1. GaTeI (Pnnm, No. 58), gap: own, wavelength: 2000, thickness: 500: r²SCAN+rVV10 Δn(2000 nm) 0.234